Simulation summary

We ran SevenNet-l3i5+D3(BJ) (machine-learned potential) on Nb1 Pb1 Rh1 in F4̄3m and found that its formation enthalpy is -0.01 eV atom⁻¹.

When Zr2TeSe3Cl4 in Cm is calculated with r²SCAN (remark: doubtful: it includes the strain energy of another functional's geometry), the formation enthalpy is -1.50 eV atom⁻¹.

When Br4 Cu2 Fe1 in I4̄2m is calculated with LDA, the formation enthalpy is -0.59 eV atom⁻¹.

When ordered Sc₀.₅Al₀.₅N in P2/m is calculated with HSE (remark: doubtful: it includes the strain energy of another functional's geometry), the formation enthalpy is -1.61 eV atom⁻¹.

We ran r²SCAN on Cd2 P1 Sb3 Si2 in C2 and found that its formation enthalpy is -0.04 eV atom⁻¹.

When Cu4 Rh1 W1 in F4̄3m is calculated with SCAN, the formation enthalpy is 0.16 eV atom⁻¹.

We ran LDA on CdAlAsSe in R3m and found that its formation enthalpy is -0.51 eV atom⁻¹.

Measurements on Na2S5 (Pnma) find a formation enthalpy of -410 kJ/mol (298.15 K). We ran GGA-PBEsol on Na2S5 in C2/m and found that its formation enthalpy is -0.48 eV atom⁻¹.

We ran LDA on In2Ga2Al2SbAs5 in P1 and found that its formation enthalpy is -0.30 eV atom⁻¹.

When Sc2InAlN4 in R-3m is calculated with r²SCAN (remark: doubtful: it includes the strain energy of another functional's geometry), the formation enthalpy is -1.36 eV atom⁻¹.

We ran MACE-MPA-0 (machine-learned potential) on Ba1 La2 Pt1 in R3m and found that its formation enthalpy is -0.58 eV atom⁻¹.

When Hg1 Mg6 O7 in I4/mmm is calculated with r²SCAN, the formation enthalpy is -2.52 eV atom⁻¹.

We ran GAM on ordered Ba₂Sb₀.₇₅As₀.₂₅ in Amm2 and found that its formation enthalpy is -0.53 eV atom⁻¹.

When Cu1 O3 Ru1 in Pmmm is calculated with RPA@r2SCAN, the formation enthalpy is -0.69 eV atom⁻¹.

We ran MS1 on Cu1 Ti1 Zr2 in P4/mmm and found that its formation enthalpy is -0.09 eV atom⁻¹.

We ran AM05 on B4 Ga1 P5 in R3m (remark: doubtful: it includes the strain energy of another functional's geometry) and found that its formation enthalpy is -0.26 eV atom⁻¹.